Calculated properties

Ta3PdAu2Zn6 (Cmmm) by PET-OMat-S (machine-learned potential) (remark: without LO-TO splitting) → highest zone-center phonon frequency 194 cm-1